With TASK, we obtain for V_O–N complex near the a-HfO2/a-SiO2 interface (2.0 Å into the amorphous HfO2 from interface 1) (remark: one site in one model; a metastable level in HSE06; the glass itself may hold the carrier; the same calculation in HSE06 missed its lab check) a thermodynamic charge-state transition energy (+2/+1) measured from the valence band top of amorphous HfO2 of 0.95 eV, a thermodynamic charge-state transition energy (+1/0) measured from the valence band top of amorphous HfO2 of 0.97 eV and a thermodynamic charge-state transition energy (0/-1) measured from the valence band top of amorphous HfO2 of 0.55 eV.